First-principles data

According to hybrid DFT (HSE06), a neutral Na monovacancy (V_Na) in Ru₂SrNaO₆ (space group Pmc2₁, No. 26) (40 atoms per supercell, pure elements as reference) (remark: doubtful: it includes the strain energy of another functional's geometry) has a defect formation energy of 3.5 eV.
At the DFT-PBEsol level, a neutral S monovacancy (V_S) (site 3 of 3) in Ba₆S₅Te (space group C2/m, No. 12) (36 atoms per supercell, pure elements as reference) (remark: doubtful) shows a defect formation energy of 4.3 eV.
According to SOGGA, neutral antisite vanadium on the Mn sublattice in MnMoWV (space group F4̄3m, No. 216) (32 atoms per supercell, pure elements as reference) (remark: doubtful: the cells may be in different spin or electronic states, so their differences needn't come from the stated change) has a defect formation energy of -0.2 eV.
According to LAK, a neutral In vacancy (site 1 of 2) in In3GaSb4 (space group P-4m2) (32-atom cell, from the pure elements) (remark: doubtful: it includes the strain energy of another functional's geometry) has a defect formation energy of 2.1 eV.
According to DFT (r2SCAN), a neutral Zn vacancy in Ti4ZnGe7 (space group I-4m2) (48-atom cell, from the pure elements) has a defect formation energy of 1.3 eV.
At the DFT (r2SCAN) level, neutral antisite Cr on the Nb sublattice (Cr_Nb) in Fe₃CrNb₂ (space group R3̄m, No. 166) (24 atoms per supercell, pure elements as reference) (remark: doubtful: the cells may be in different spin or electronic states, so their differences needn't come from the stated change) shows a defect formation energy of -2.0 eV.
According to DFT-PBEsol, a neutral Pb self-interstitial (Pbᵢ) in Pb₃SSe₂ (space group P1̄, No. 2) (24 atoms per supercell, pure elements as reference) has a defect formation energy of 2.7 eV.
At the revTPSS level, a neutral Ge vacancy (site 1 of 4) in SnGe4S4Se (space group Cm) (30-atom cell, from the pure elements) (remark: doubtful: it includes the strain energy of another functional's geometry) shows a defect formation energy of 0.2 eV.